Computed values

A (110) film of CdS (about 15 Å thick, with Te for the outermost S) was studied in DFT-PBE, where its EA equals 4.31 eV.
Li2CdSiGe2 (space group R3m) was studied in DFT-PBEsol, where its electronic density of states near the Fermi level (within about 0.4 eV) equals 0.218 states/eV per atom.